- 4H-carborundum, complex of a substitutional titanium impurity at the silicon site and carbon on the silicon site, 4H polytype, charge -1, spin 1/2, on the quasi-cubic site of Si and the quasi-cubic site of Si, about C1 symmetry, nucleus: Ti with 4 C at 2.05 to 2.10 Å, part of the defect and with the most spin: DD-PBE0 on HSE06 geometries net unpaired spin inside the atomic Voronoi polyhedron 0.710 electrons
- o-hafnium(IV) oxide (Pca2$_1$, No. 29), complex of a substitutional magnesium impurity at the hafnium site and a substitutional carbon impurity at the oxygen site, charge +1, spin 1/2, on the O site with 3 Hf at a mean 2.10 Å, about C1 symmetry, nucleus: C with 2 O at 1.39 to 1.41 Å, 1 Mg at 2.22 Å and 1 Hf at 2.26 Å, part of the defect and with the most spin: r2SCAN on HSE06 geometries (remark: the electron may be partly the host's own) net unpaired spin inside the atomic Voronoi polyhedron 0.573 electrons